Calculated properties

At the transition-state theory on rev-vdW-DF2//r2SCAN+rVV10 level, the reaction [C2H2O2]H* + RuO4 → [C2H2O2]ORuO2(OH)* at a full inhibitor layer of acetic acid (bound by AcOH + OH* → C2H3O2* + H2O; 0.7 per nm²) on model SiOCH: methylated a-SiO2, 2.8 Si-CH3 nm⁻², 1.4 OH nm⁻² (1.45 nm² cell, gas at 10 Pa) (remark: not checked against measurements; one patch of a glass that a learned potential made; the product can fall back, so it assumes a further step that takes 1 s; the slab may have a lower form; with estimated vibrations) shows a common logarithm of the net per-site reaction rate in s⁻¹ at 150 °C, competition from other reactions ignored of -10.2, a common logarithm of the net per-site reaction rate in s⁻¹ at 250 °C, competition from other reactions ignored of -8.7 and a common logarithm of the net per-site reaction rate in s⁻¹ at 350 °C, competition from other reactions ignored of -9.2.